bare C54 TiSi2(001) surface, tetrakis(dimethylamido)hafnium adsorbed on a full inhibitor layer of bis(dimethylamino)dimethylsilane (bound by SiMe2(NMe2)2 → SiC4H12N* + C2H6N*; 1.3 per nm²), 1.57 nm² cell by transition-state theory on r2SCAN+rVV10 (remark: not checked against measurements; the slab has a lower form; with estimated vibrations) → log10 of the rate constant of molecular desorption in s⁻¹ (150 °C) 12.2
amorphous Ga2O3, O atom (bonded to 3 Ga at 1.82 to 1.91 Å) (the lower in coupling of 2 such), defect-free, quenched sample 2 by LAK on r2SCAN geometries (remark: such values missed their lab check; a learned potential made the glass) → quadrupole coupling C_Q of ¹⁷O 4.56 MHz
beta-trisilicon tetranitride, O_N-Mg_Si complex, in its lowest form at each charge by hybrid DFT (HSE06) (remark: the supercell may bias an open shell's anisotropy; its two charges lie on unlike sites or axes; not checked against measurements) → transition level above the valence band top at a hydrostatic volume change of -1.5% (0/-1) 0.535 eV, transition level above the valence band top at a hydrostatic volume change of +1.5% (0/-1) 0.554 eV, transition level above the valence band top at -2% biaxial strain in the (001) plane (0/-1) 0.373 eV, transition level above the valence band top at +2% biaxial strain in the (001) plane (0/-1) 0.726 eV, transition level above the valence band top at -1% strain under uniaxial stress along [100] in the most favourable orientation (0/-1) 0.488 eV, transition level above the valence band top at +1% strain under uniaxial stress along [100] in the most favourable orientation (0/-1) 0.540 eV
clean RuAl(110), surface Al atom (bonded to 6 Ru and 3 Al, and to N of the adsorbate; level with the adsorbate-free surface's top heavy atom) beside adsorbed atomic N, coverage 1.00 per nm² by r2SCAN on r2SCAN+rVV10 geometries → Bader charge of Al (ground state) 1.91 e, Bader charge of Al (with the core hole, counting its charge) 0.74 e
step NH3* + Cl* → NH2* + HCl* on Mo(110) with a preadsorbed Cl coverage of 8.9 nm⁻², 1.12 nm² cell by rev-vdW-DF2 (remark: not checked against measurements; the layer rearranges into a higher form than its reference, and a lower one may exist) → reaction energy (each species adsorbed separately) 0.65 eV
tetragonal TiAl (titanium monoaluminide) (space group P4/mmm), H bound to the Ti vacancy, H next to 3 Ti and 2 Al by r2SCAN+rVV10 on rescaled r2SCAN geometries (remark: not checked against measurements; run without spin, though r2SCAN would give the crystal moments) → binding energy of interstitial H to the vacancy (positive if they attract, without zero-point energy) 0.23 eV, binding energy of interstitial H to the vacancy (positive if they attract, with zero-point energy from r2SCAN) 0.22 eV
aqueous cleavage of the Si-O bond of Si(OSi(OH)3)2(OH)-OSi(OH)3 (a cluster model of SiO2) by OH⁻, 3 further explicit waters, etchant at 1 mol/L, associative path by r2SCAN-D4/SMD//B3LYP-D4 (remark: this method missed its lab check) → Gibbs energy barrier at 25 °C (largest rise from the reactants or any minimum reached first) 70.6 kJ/mol, log10 of the Eyring rate per bond in s⁻¹ (25 °C, 1 mol/L of etchant) 0.4
2,2,6,6-tetramethyl-3,5-heptanedione (enol) adsorbed on bare W(110), coverage 0.67 per nm², intact by rev-vdW-DF2 → shortest bond from adsorbate O to surface W 2.01 Å